* Rb$_{3}$BP$_{2}$ in C2/c, (11$\bar{2}$) facet: r2SCAN+rVV10 specific surface energy 0.35 J/m^2
* ordered Sn$_{0.25}$Ge$_{0.5}$Si$_{0.25}$ in I$\bar{4}$2d, (112) facet: GGA-PBEsol (remark: may be polar) specific surface energy 0.99 J/m^2
* Fe13Ir3 in P4/mmm, (211) surface: r²SCAN specific surface energy 2.69 J/m^2
* RbHgAs in P6$_{3}$/mmc, (11$\bar{2}$4) facet: r²SCAN specific surface energy 0.29 J/m^2
* YPd$_{5}$Al$_{2}$ in I4/mmm, (001) facet: r²SCAN specific surface energy 1.62 J/m^2
* InSb$_{2}$Te in P4/mmm, (310) facet: r2SCAN+rVV10 specific surface energy 0.47 J/m^2
* ThHg$_{2}$ in P6$_{3}$/mmc, (20$\bar{2}$3) facet: r²SCAN specific surface energy 1.07 J/m^2
* Al2SiTe in Pna21, (110) surface: r²SCAN (remark: may be polar) specific surface energy 0.68 J/m^2